Simulation summary

We ran DFT-r2SCAN on ZnV2O6 in Pbcn and found that its formation energy from the elements is -2.32 eV/atom.
When hexagonal LuMgPd<sub>2</sub> intermetallic in P6<sub>3</sub>/mmc is calculated with r2SCAN, from the optical spectrum, the intraband plasma energy ħω_p is 4.89 eV.
When monoclinic sodium bismuth sulfide NaBi<sub>5</sub>S<sub>8</sub> in C2/m is calculated with r2SCAN+rVV10, the mean atomic volume is 25.5 Å³/atom.
When Ba4Bi3 in I-43d is calculated with DFT-PBEsol, the average linear CTE at 300 K from full quasi-harmonic PBEsol calculations is 20.2 ppm/°C, the PBEsol thermal expansion mode cancellation ratio −α<sub>neg</sub>/α<sub>pos</sub> at 300 K is 0.0 % and the (∂T/∂P)_S at 300 K from PBEsol is 16.1 K/GPa.
When trigonal MgTi<sub>2</sub>NH in P3m1 is calculated with DFT-r2SCAN, the D<sub>calc</sub> is 3.47 g/cm3, the atomization energy per atom is 4.49 eV/atom and the electronic DOS g(E<sub>F</sub>) is 0.22 per eV per atom.
We ran DFT-PBE on orthorhombic platinum gallium silicide PtGaSi in Pnma (wavelength: 633, thickness: 10) and found that its C* value in CIELAB colour space is 4, its solar absorption efficiency of a flat surface is 35 %, its visible light transmittance of a film 10 nm thick is 34 %, its spectral width of the hyperbolic region is 0.00 eV and its polarization contrast in reflectance at 633 nm is 4 points.
When CsInGeTe4 in I222 (element: In) is calculated with PET-MAD, harmonic (on a structure that the potential relaxed and DFT didn't), the lowest Γ-point optical phonon frequency from a machine-learned potential (negative if imaginary) is 20 cm⁻¹, the ω<sub>max</sub>(Γ) (MLIP, no LO-TO splitting) is 233 cm⁻¹, the lowest phonon frequency at cell-doubling wavevectors from a machine-learning potential (negative if imaginary) is 12 cm⁻¹, the most negative phonon frequency (MLIP, 0 if no imaginary modes) is 0 cm⁻¹, the upper limit of the phonon spectrum predicted by an ML potential is 238 cm⁻¹ and the ⟨ω<sub>ph</sub>⟩ (ML potential) is 101 cm⁻¹.
We ran r2SCAN+D4 on tetragonal GePoO<sub>4</sub> in I4<sub>1</sub>/amd and found that its net spin moment is 0.00 μB/atom.
We ran DFT-r2SCAN on orthorhombic strontium magnesium silicide SrMg<sub>4</sub>Si in Cmcm and found that its D<sub>calc</sub> is 2.42 g/cm3, its decomposition energy (negative if stable) is 49 meV per atom, its atomization energy per atom is 2.41 eV/atom and its electronic DOS g(E<sub>F</sub>) is 0.32 per eV per atom.
We ran DFT-r2SCAN on orthorhombic cesium titanium oxide Cs<sub>2</sub>TiO<sub>3</sub> in Cmcm and found that its D<sub>calc</sub> is 4.28 g/cm3, its decomposition energy (negative if stable) is 13 meV per atom and its atomization energy per atom is 5.03 eV/atom.
We ran DD-RSH-CAM with spin-orbit coupling on Sn3AsBr3 in R3m and found that its theoretical band gap E<sub>g</sub> is 0.96 eV.
When monoclinic lead tin chloride Pb<sub>2</sub>SnCl<sub>6</sub> in P2<sub>1</sub>/c is calculated with r2SCAN+rVV10, the D<sub>calc</sub> is 5.31 g/cm3 and the atomization energy per atom is 3.33 eV/atom.
When hexagonal bismuth niobium sulfide BiNbS<sub>2</sub> in P-6m2 (element: Bi) is calculated with r2SCAN, with a core hole, the mean Bi 4f7/2 core-level binding energy from core-hole calculations is 157.48 eV and the largest Bi 4f7/2 core-level shift between any two sites is 0.00 eV.
We ran r2SCAN+rVV10 on RbBe2F5 in P321 and found that its lowest optical phonon frequency ω<sub>opt</sub>(Γ) is 26 cm⁻¹ and its highest optical phonon frequency for q → 0 including the nonanalytic term is 1045 cm⁻¹.
We ran DFT-r2SCAN on Sr4SnSi3 in Pmm2 and found that its D<sub>calc</sub> is 3.89 g/cm3, its decomposition energy (negative if stable) is 32 meV per atom, its atomization energy per atom is 3.63 eV/atom and its electronic DOS g(E<sub>F</sub>) is 0.32 per eV per atom.
When monoclinic ordered Cs<sub>2</sub>W<sub>1.5</sub>Mo<sub>1.5</sub>O<sub>10</sub> in C2 is calculated with DFT-r2SCAN, the mean atomic volume is 19.6 Å³/atom.